[r2SCAN molecular dynamics] InGaZnO4, recoiling O atom, layered, Ga/Zn-ordered structure, axes b < a < c, bonded to 1 Ga and 3 In, 182-atom cell at 0 K, kicked along [-0.93 1 -0.13], 51° from pointing at a bonded neighbour, on a line that passes 0.7 Å from the O atom 3.3 Å ahead, one trajectory after a recoil of 20.6 eV (remark: may be off, as a trajectory didn't conserve energy well): ΔE_pot at 312.97 fs (relative to the pristine crystal) = 11.84 eV, ΔE_pot at 470.46 fs (relative to the pristine crystal) = 9.92 eV
[r2SCAN molecular dynamics] Si3N4, recoiling N atom, β-Si3N4 structure, on a threefold axis, bonded to 3 Si, 182-atom cell at 0 K, kicked about 3° off [10-10], 6° from pointing at a bonded neighbour, on a line that passes 0.2 Å from the Si atom 1.7 Å ahead, one trajectory after a recoil of 46.9 eV: ΔE_pot at 294.29 fs (relative to the pristine crystal) = 19.05 eV
[HSE06 on r2SCAN geometries] InP (F-43m), recoiling In atom, bonded to 4 P, 144-atom cell at 0 K, kicked about 3° off [-1-1-1], 68° from pointing at a bonded neighbour, on a line that passes 2.2 Å from the P atom 4.4 Å ahead, one trajectory after a recoil of 10.9 eV (remark: not checked against measurements; may be off, as a trajectory didn't conserve energy well): maximum potential energy along the trajectory relative to the perfect crystal = 9.40 eV
[r2SCAN molecular dynamics] MoS2, recoiling Mo atom, 2H polytype, bonded to 6 S, 150-atom supercell at 0 K, r2SCAN+rVV10 lattice, recoil along [-1 0.73 0.27 -0.02], 55° off a bond direction, passing 0.8 Å from the Mo atom 3.1 Å ahead, single trajectory at 42.8 eV recoil: ΔE_pot at 763.85 fs (relative to the pristine crystal) = 20.27 eV, ΔE_pot at 1147.28 fs (relative to the pristine crystal) = 16.79 eV
[r²SCAN] WS2, recoiling S atom, 2H polytype, bonded to 3 W, 150-atom supercell at 0 K, r2SCAN+rVV10 lattice, recoil along [-1 0.24 0.76 0.03], 38° off a bond direction, passing 0.9 Å from the S atom 3.0 Å ahead, single trajectory at 20.6 eV recoil (remark: not checked against measurements): maximum potential energy along the trajectory relative to the perfect crystal = 16.34 eV
[r2SCAN molecular dynamics] cubic BN (F-43m), recoiling B atom, E_PKA = 27.1 eV, one run, T = 0 K, 184 atoms, CN = 4 (N), initial velocity ≈3° off [110] and 38° off the PKA→bonded neighbor vector, impact parameter b = 0.1 Å to B 2.5 Å ahead: ΔE_pot at 23.72 fs (relative to the pristine crystal) = 19.91 eV, ΔE_pot at 35.09 fs (relative to the pristine crystal) = 20.07 eV, ΔE_pot at 52.34 fs (relative to the pristine crystal) = 19.50 eV, ΔE_pot at 77.36 fs (relative to the pristine crystal) = 20.13 eV, ΔE_pot at 114.63 fs (relative to the pristine crystal) = 19.29 eV
[r²SCAN] Sb2Te3, recoiling Sb atom, tetradymite structure, bonded to 6 Te, 140-atom cell at 0 K, at r2SCAN+rVV10's lattice, kicked along [-0.84 1 -0.16 -0.28], 14° from pointing at a bonded neighbour, on a line that passes 0.8 Å from the Te atom 3.1 Å ahead, one trajectory after a recoil of 10.9 eV (remark: not checked against measurements): maximum potential energy along the trajectory relative to the perfect crystal = 6.88 eV
[r2SCAN molecular dynamics] hexagonal GaN (P63mc), recoiling N atom, WZ, PKA coordinated by 4 Ga, 192 atoms, 0 K, [0.45 -1 0.55 0.56] recoil, 32° to a PKA→bonded neighbor vector, impact parameter b = 1.0 Å for Ga 1.6 Å downrange, single run, E_PKA = 15.7 eV: ΔE_pot at 2.29 fs (relative to the pristine crystal) = 1.25 eV, ΔE_pot at 3.83 fs (relative to the pristine crystal) = 3.64 eV, ΔE_pot at 5.4 fs (relative to the pristine crystal) = 6.80 eV, ΔE_pot at 8.04 fs (relative to the pristine crystal) = 8.46 eV, ΔE_pot at 11.37 fs (relative to the pristine crystal) = 6.98 eV, ΔE_pot at 17.4 fs (relative to the pristine crystal) = 10.64 eV
[PBEsol on r2SCAN geometries] MgO (Fm-3m), recoiling Mg atom, bonded to 6 O, 184-atom cell at 0 K, kicked along [-1 0.09 0.76], 37° from pointing at a bonded neighbour, on a line that passes 0.5 Å from the Mg atom 2.9 Å ahead, one trajectory after a recoil of 74 eV (remark: not checked against measurements): maximum potential energy along the trajectory relative to the perfect crystal = 42.72 eV
[r2SCAN molecular dynamics] AlSb (F-43m), recoiling Al atom, bonded to 4 Sb, 144-atom cell at 0 K, kicked along [-1 1 0.2], 43° from pointing at a bonded neighbour, on a line that passes 0.6 Å from the Al atom 4.3 Å ahead, one trajectory after a recoil of 9.95 eV: ΔE_pot at 408.7 fs (relative to the pristine crystal) = 6.53 eV, ΔE_pot at 608.36 fs (relative to the pristine crystal) = 6.98 eV
[r2SCAN molecular dynamics] cubic GaP (F-43m), recoiling Ga atom, one 13.1 eV recoil event along [-1 1 0.2] in a 144-atom cell at 0 K, 4-fold coordinated by P, launched 43° from the vector to a bonded neighbour, initial line of flight passing 0.5 Å from the Ga atom 3.8 Å ahead: ΔE_pot at 59.57 fs (relative to the pristine crystal) = 8.15 eV, ΔE_pot at 88.94 fs (relative to the pristine crystal) = 9.49 eV, ΔE_pot at 130.65 fs (relative to the pristine crystal) = 10.23 eV, ΔE_pot at 196.67 fs (relative to the pristine crystal) = 9.83 eV, ΔE_pot at 290.58 fs (relative to the pristine crystal) = 9.65 eV, ΔE_pot at 436.68 fs (relative to the pristine crystal) = 9.04 eV
[RPBE on r2SCAN geometries] AlF3, recoiling Al atom, α-AlF3 structure, bonded to 6 F, 176-atom cell at 0 K, kicked about 3° off [11-20], 38° from pointing at a bonded neighbour, on a line that passes 0.2 Å from the Al atom 4.8 Å ahead, one trajectory after a recoil of 61.6 eV (remark: not checked against measurements): maximum potential energy along the trajectory relative to the perfect crystal = 39.49 eV
[r²SCAN] Si2N2O, recoiling N atom, sinoite (c < b < a), bonded to 3 Si, 200-atom model, 0 K, kick ~3° from [-100], 76° from aiming at a bonded neighbour, trajectory line 0.2 Å from the N atom 3.9 Å ahead, 18.8 eV knock-on, one trajectory (remark: not checked against measurements): maximum potential energy along the trajectory relative to the perfect crystal = 17.05 eV
[RPBE on r2SCAN geometries] cubic GaSb (F-43m), recoiling Ga atom, single 14.3 eV recoil event, 4 Sb nearest neighbours, 144-atom supercell at 0 K, initial velocity ~3° from [111] and 3° from the vector to one of those neighbours, aimed to miss the Sb atom 2.6 Å ahead by 0.1 Å (remark: not checked against measurements; the pseudopotentials are a few % off in the closest collision): maximum potential energy along the trajectory relative to the perfect crystal = 10.95 eV